Simulation summary

1. HfS2 (hafnium disulphide), two-dimensional structure: PET-OMAD-S (machine-learned potential) lowest optical phonon at the zone centre (negative if imaginary) 136.9 cm⁻¹
2. hexagonal ZrSiC2 (No. 186): PET-OMat-S+D3(BJ) (machine-learned potential) lowest optical phonon at the zone centre (negative if imaginary) -25.68 cm⁻¹
3. tetragonal Ge2SnTiO6 (No. 123): DFT-PBE lowest optical phonon at the zone centre (negative if imaginary) -239.0 cm⁻¹, mean electronic relative permittivity 8.330
4. trigonal Zn2CdTe3 (No. 156), +2% uniaxial strain along [1-100]: DFT-PBE lowest optical phonon at the zone centre (negative if imaginary) 30.91 cm⁻¹
5. Mg5SSe4 (R3m): PET-OMat-S (machine-learned potential) lowest optical phonon at the zone centre (negative if imaginary) 35.24 cm⁻¹
6. monoclinic In2GeSiO7 (No. 8), +1.5% biaxial strain in the (100) plane, other dimensions held: DFT-PBE lowest optical phonon at the zone centre (negative if imaginary) 95.26 cm⁻¹
7. trigonal CuAgCl2 (No. 156): DFT (LDA) lowest optical phonon at the zone centre (negative if imaginary) 24.16 cm⁻¹
8. SnSi7 (P-43m), -1% biaxial strain in the (001) plane: PET-OMAD-S (machine-learned potential) lowest optical phonon at the zone centre (negative if imaginary) 79.51 cm⁻¹
9. orthorhombic NbTaP2 (No. 25): DFT-PBE lowest optical phonon at the zone centre (negative if imaginary) 121.1 cm⁻¹
10. trigonal PdCoPt (No. 156): EAM (force field) lowest optical phonon at the zone centre (negative if imaginary) 75.40 cm⁻¹
11. hexagonal AgLi2 (No. 191): DFT-PBE lowest optical phonon at the zone centre (negative if imaginary) -101.4 cm⁻¹
12. tetragonal zirconium oxide sulfide (No. 129), +1% biaxial strain in the (001) plane: DFT (LDA) lowest optical phonon at the zone centre (negative if imaginary) 172.6 cm⁻¹
13. stannite AZTS, +1.8% shear strain between [110] and [001]: SevenNet-l3i5+D3(BJ) (machine-learned potential) lowest optical phonon at the zone centre (negative if imaginary) 44.67 cm⁻¹
14. WSeTe, two-dimensional structure: DFT-PBE lowest optical phonon at the zone centre (negative if imaginary) 135.8 cm⁻¹
15. 2H-SiGe, +1.2% uniaxial strain along [11-20]: BLYP lowest optical phonon at the zone centre (negative if imaginary) 76.76 cm⁻¹
16. YInGa2O6 (R3): MACE-MPA-0 (machine-learned potential) lowest optical phonon at the zone centre (negative if imaginary) 125.2 cm⁻¹
17. monoclinic FeScLa2O6 (No. 6): PET-OMat-S (machine-learned potential) lowest optical phonon at the zone centre (negative if imaginary) 88.76 cm⁻¹
18. hexagonal BaNa4CS (No. 187): SevenNet-l3i5 (machine-learned potential) lowest optical phonon at the zone centre (negative if imaginary) 32.59 cm⁻¹
19. trigonal Zn2SSe (No. 156): DFT-PBE lowest optical phonon at the zone centre (negative if imaginary) 59.34 cm⁻¹, mean electronic relative permittivity 6.495
20. zinc-blende InP (F-43m), +2% uniaxial strain along [111]: GFN1-xTB (tight binding) lowest optical phonon at the zone centre (negative if imaginary) 324.4 cm⁻¹
21. rhombohedral InSc4N5 (No. 166): PET-MAD-S 1.6 (machine-learned potential) lowest optical phonon at the zone centre (negative if imaginary) 106.1 cm⁻¹
22. tetragonal CuPtWTi (No. 99): EAM (force field) (remark: doubtful: it relaxed to a cell whose proportions differ from the given one's by over 8%) lowest optical phonon at the zone centre (negative if imaginary) 100.3 cm⁻¹
23. Pb2CGe (P3m1): PET-OMat-S (machine-learned potential) lowest optical phonon at the zone centre (negative if imaginary) 38.54 cm⁻¹
24. trigonal ZnCdSe2 (No. 156): DFT-PBE lowest optical phonon at the zone centre (negative if imaginary) 41.33 cm⁻¹
25. orthorhombic VInSr2S6 (No. 25): PET-OMAD-S (machine-learned potential) lowest optical phonon at the zone centre (negative if imaginary) 25.69 cm⁻¹
26. orthorhombic AuCoB2 (No. 38): MACE-MPA-0 (machine-learned potential) lowest optical phonon at the zone centre (negative if imaginary) -32.92 cm⁻¹
27. cubic NiSi2 (nickel disilicide) (No. 225), -2.4% uniaxial strain along [001]: DFT-PBE lowest optical phonon at the zone centre (negative if imaginary) 295.9 cm⁻¹
28. Na3BiSe4 (I-43m): DFT-PBEsol lowest optical phonon at the zone centre (negative if imaginary) 32.04 cm⁻¹
29. cubic OsMnTi2 (No. 225), at 3 GPa: DFT-PBE lowest optical phonon at the zone centre (negative if imaginary) 204.6 cm⁻¹
30. InAl3N4 (P3m1), -3.6% uniaxial strain along [0001]: PET-OMat-S (machine-learned potential) lowest optical phonon at the zone centre (negative if imaginary) 99.10 cm⁻¹
31. WB4 (Immm), +1.5% biaxial strain in the (001) plane: MACE-MPA-0 (machine-learned potential) lowest optical phonon at the zone centre (negative if imaginary) 224.5 cm⁻¹
32. tetragonal MgCa3O4 (No. 123): DFT-PBEsol lowest optical phonon at the zone centre (negative if imaginary) -62.65 cm⁻¹